rev-vdW-DF2 predicts that splitting of CH2CCHC* into CH2C* and CHC* on the (111) face of iridium with preadsorbed carbon at 3.9 × 10¹⁴ cm⁻² (1.03 nm² cell) (remark: the layer rearranges into a higher form than its reference, and a lower one may exist; the search may have missed a lower arrangement of the layer) has a breaking C–C bond length in the transition state of 2.16 Å, a magnitude of the imaginary vibrational wavenumber at the saddle point, slab kept rigid of 391 cm⁻¹, a q_Bader(ads) at the TS of -0.57 e and a zero-point energy correction to the forward activation energy of -0.12 eV.
PBEsol on HSE06 geometries predicts that N on the O site neighboring N on the O site (N_{O}–N_{O}) in ordered Hf0.5Zr0.5O2 (space group Pc) (polar orthorhombic phase, Hf and Zr in alternate (001) planes, charge -1, spin 1/2, on the O site with 2 Hf and 1 Zr at a mean 2.11 Å and the O site with 2 Hf and 2 Zr at a mean 2.19 Å, about C1 symmetry, nucleus: O with 2 Zr at 2.02 to 2.22 Å and 1 Hf at 2.11 Å, 2.86 Å from the atom with the most spin) (remark: this charge is never the stable one) has a ¹⁷O Fermi contact term of -8.29 MHz, an electron–nuclear dipolar coupling constant T for ¹⁷O (A∥ = A_iso + 2T) of -4.18 MHz and a local spin population from Voronoi analysis of 0.025 electrons.
harmonic transition-state theory on rev-vdW-DF2 gives the reaction Al(CH3)Cl* → Al(CH3)* + Cl* on Al/Cu-terminated η2-CuAl(001) (axes b < c < a) (remark: this method missed its lab check on barriers) a decadic logarithm of the forward rate coefficient in s⁻¹ at 200 °C of 7.2, a decadic logarithm of the forward rate coefficient in s⁻¹ at 300 °C of 8.1, a decadic logarithm of the forward rate coefficient in s⁻¹ at 400 °C of 8.8 and a common logarithm of the rate constant of the back reaction in s⁻¹ per site, at 300 °C and unit coverages of 8.3.
r2SCAN+rVV10 gives the reaction Ge-Se + H2O → Ge-OH + H-Se of one molecule with one Ge-Se bond in GeSe2 in non-crystalline form (at one 2.34 Å bond picked for a low transition state, with the attacked Ge bonded to 4 Se, and the leaving Se to 2 Ge at an angle of 103° to the bond, in the product) (remark: a learned potential made the glass) an atoms-in-molecules (AIM) charge on the Ge undergoing attack of 1.39 e, a q_Bader(leaving Se) of -0.18 e, a Bader charge of the oxygen from the molecule of -1.24 e and an atoms-in-molecules (AIM) net charge of the transferred hydrogen of -0.01 e.
r2SCAN+rVV10//rev-vdW-DF2 predicts that the reaction AlH3(N(CH3)3)* → AlH3* + N(CH3)3* on Ru(0001) precovered with 3.1 Me-amd per nm² (1.59 nm² cell, Me-amd: N,N'-dimethylacetamidinate) (remark: the same calculation in rev-vdW-DF2 missed its lab check on clean surfaces' barriers; the barrier may be too high, as the path starts above the reactants' lowest state; the clean surface's cell may differ in width) has a ΔΔE_TS (covered − clean, each vs. gas phase) of 1.19 eV.
DD-r2SCAN predicts that Ga on the Zr site (Ga_{Zr}) in baddeleyite (ZrO2) (net spin 2 μB at charge +1 and 1 μB at charge 0, in a metastable form at charge 0) (remark: the same atoms are lower as another defect; such values missed their lab check) has an effective phonon frequency ħΩ for charge state +1 in the +1/0 configuration coordinate diagram of 29 meV, a reorganization energy in charge state 0, from the optimized geometry of charge state +1 of 1.47 eV, a Huang–Rhys factor in charge state 0, starting from the geometry of charge state +1 of 43, an effective phonon frequency ħΩ for charge state 0 in the +1/0 configuration coordinate diagram of 30 meV and an emission linewidth at 0 K for electron capture by the +1 charge state of 0.50 eV.
DD-PBE0 on HSE06 geometries predicts that Be on Al's site next to Sc on Al's site in wurtzite AlN (space group P63mc) (charge +1, spin 1, about C1 symmetry, nucleus: Al with 4 N at 1.87 to 1.89 Å, 1.89 Å from the atom with the most spin) has a ²⁷Al CQ of 4.75 MHz and a local spin population from Voronoi analysis of -0.001 electrons.
DD-r2SCAN + one-dimensional multiphonon theory with HSE06 coupling gives Si on the Al site neighboring H in an interstitial position (Si_{Al}–H_{i}) in α-Al2O3 (space group R-3c) (net spin 1 μB at charge +1 and 0 μB at charge 0, in a metastable form at charge +1) (remark: one charge is never the lowest (negative U); other routes probably dominate; such values missed their lab check badly, and real capture can be far faster) a direct multiphonon-emission cross section for conduction-band electron capture at 300 K, q = +1 of 2e-16 cm².